Crystal	Symmetry	Case	Theory	Remark	Result
MgSc<sub>2</sub>GeO<sub>6</sub>	P-3m1	+0.8% equibiaxial strain in (0001)	LDA	-	strain energy per atom 0.891 meV atom⁻¹; half-trace of the in-plane stress tensor (compression negative) 1.603 GPa
MnAu<sub>2</sub>Ga	Fm-3m	uniaxial [110] strain of +1.2%	r²SCAN	doubtful: the k-mesh, or the interpolation on it, may be too coarse	strain energy per atom 0.532 meV atom⁻¹; tension-positive uniaxial stress 0.574 GPa
In<sub>3</sub>AlP<sub>4</sub>	I-42m	-2.4% equibiaxial strain in (100)	r²SCAN	-	strain energy per atom 9.509 meV atom⁻¹; half-trace of the in-plane stress tensor (compression negative) -2.677 GPa
ZnAl<sub>2</sub>O<sub>4</sub> spinel	Fd-3m	uniaxial [111] strain of -2.25%	PET-OMat-S (machine-learned potential)	-	strain energy per atom 5.228 meV atom⁻¹; tension-positive uniaxial stress -7.596 GPa
α-Li<sub>2</sub>O	-	+0.8% equibiaxial strain in (110)	PET-MAD-S 1.6+D3(BJ) (machine-learned potential)	-	strain energy per atom 0.692 meV atom⁻¹; half-trace of the in-plane stress tensor (compression negative) 1.772 GPa
CaS	P6<sub>3</sub>/mmc	uniaxial [11-20] strain of -0.5%	GGA-PBEsol	-	strain energy per atom 0.163 meV atom⁻¹; tension-positive uniaxial stress -0.454 GPa
hexagonal FeGe	P6/mmm	-3.6% uniaxial strain along [1-100], other dimensions held	PET-OMat-S (machine-learned potential)	-	strain energy per atom 17.34 meV atom⁻¹; tension-positive uniaxial stress -11.07 GPa
rock-salt SnTe	Fm-3m	+2% biaxial strain in the (111) plane	PET-OMat-S (machine-learned potential)	-	strain energy per atom 3.904 meV atom⁻¹; half-trace of the in-plane stress tensor (compression negative) 0.883 GPa